First-principles data

| Crystal | Space group | System | Theory | Result |
|---|---|---|---|---|
| Nb2MoGa2 | P4/mbm, no. 127 | - | r2SCAN-L | electronic DOS in a window of about ±0.4 eV centered on the Fermi energy 0.443 states/eV per atom |
| Hf2Nb2TiC5 | R3m | - | HSE06 | electronic DOS in a window of about ±0.4 eV centered on the Fermi energy 0.228 states/eV per atom |
| Ba2Pt5Ga4 | Fmmm, no. 69 | neutral missing platinum atom (site 1 of 3), 33-atom supercell | HSE06 | electronic DOS in a window of about ±0.4 eV centered on the Fermi energy 0.338 states/eV per atom |
| RhCo4 | P-6m2, no. 187 | iron incorporated on the cobalt sublattice (site 1 of 5), 12.5% Fe substitution | r2SCAN-L | electronic DOS in a window of about ±0.4 eV centered on the Fermi energy 1.052 states/eV per atom; spin polarization ratio near the Fermi energy -46.68 %; total spin magnetic moment of the cell 15.62 μB; maximum local spin moment 2.610 μB |
| YMn2Si2 | I4/mmm, no. 139 | gallium incorporated on the silicon sublattice, 25% Ga substitution | AM05 | electronic DOS in a window of about ±0.4 eV centered on the Fermi energy 0.696 states/eV per atom; spin polarization ratio near the Fermi energy -14.73 %; total spin magnetic moment of the cell 7.519 μB; maximum local spin moment 1.967 μB |
| ZrMo2N3 | P63/mcm | W substituting for Mo, 1 in 12 | BLYP | electronic DOS in a window of about ±0.4 eV centered on the Fermi energy 0.464 states/eV per atom |
| Hf8Ga2C3N3 | P-3m1, no. 164 | neutral gallium-on-carbon antisite (site 1 of 2), 48-atom supercell | r²SCAN | electronic DOS in a window of about ±0.4 eV centered on the Fermi energy 0.275 states/eV per atom |
| MoWNi6Ga4 | I4/mmm | - | PBEsol | electronic DOS in a window of about ±0.4 eV centered on the Fermi energy 0.662 states/eV per atom; E_mix (ref. WNi3Ga2 and MoNi3Ga2, both P4/mmm) -1.651 meV per atom |